First-principles data

Task: estimate the rev-vdW-DF2 result for CH₃O adsorbed on the Rh (211) facet.
Answer: closest O(ads)–Rh(surf) contact 2.06 Å, carbon–hydrogen bond length in the adsorbate 1.10 Å and carbon–oxygen bond length in the adsorbate 1.43 Å